{"compound": "Sc5Sn3", "space_group": "P63/mcm", "system": "r2SCAN structure", "method": "r2SCAN with spin–orbit coupling", "⟨v_F⟩ [×10⁵ m/s]": 2.02}
{"compound": "ε-Ti2N", "space_group": "P42/mnm", "system": "r2SCAN structure", "method": "DFT-r2SCAN", "⟨v_F⟩ [×10⁵ m/s]": 4.08}
{"compound": "Ba2BiSb2", "space_group": "Immm", "system": "r2SCAN structure, axes a < b < c", "method": "DFT-PBEsol", "remark": "without dispersion, so weakly bound layers or chains may lie too far apart", "⟨v_F⟩ [×10⁵ m/s]": 7.19}
{"compound": "OsYB4", "space_group": "Pbam", "system": "r2SCAN structure, axes c < a < b", "method": "DFT-HSE06", "⟨v_F⟩ [×10⁵ m/s]": 5.79}
{"compound": "L21 SnPd2Y", "system": "r2SCAN structure", "method": "DFT-PBEsol", "remark": "the lattice has imaginary phonons at 295 K in one or more functionals", "⟨v_F⟩ [×10⁵ m/s]": 5.69}
{"compound": "Ni5La2B4", "space_group": "C2/m", "system": "r2SCAN structure, axes b < c < a", "method": "DFT-HSE06", "⟨v_F⟩ [×10⁵ m/s]": 3.84}
{"compound": "Ni2BaP2", "space_group": "I4/mmm", "system": "r2SCAN structure", "method": "DFT-PBEsol", "⟨v_F⟩ [×10⁵ m/s]": 5.16}
{"compound": "Ir3Y2Si5", "space_group": "Ibam", "system": "r2SCAN structure, axes c < a < b", "method": "DFT-PBEsol", "⟨v_F⟩ [×10⁵ m/s]": 3.60}
{"compound": "La3Ni3Zn", "space_group": "Cmcm", "system": "r2SCAN structure, axes a < b < c", "method": "DFT-HSE06", "⟨v_F⟩ [×10⁵ m/s]": 3.89}
{"compound": "SnRhHf", "space_group": "P-62m", "system": "r2SCAN structure", "method": "DFT-r2SCAN", "⟨v_F⟩ [×10⁵ m/s]": 4.96}
{"compound": "Ti3B4", "space_group": "Immm", "system": "r2SCAN structure, axes a < b < c", "method": "DFT-HSE06", "⟨v_F⟩ [×10⁵ m/s]": 6.04}
{"compound": "SnAgLi2", "space_group": "F-43m", "system": "r2SCAN structure", "method": "DFT-HSE06", "⟨v_F⟩ [×10⁵ m/s]": 11.8}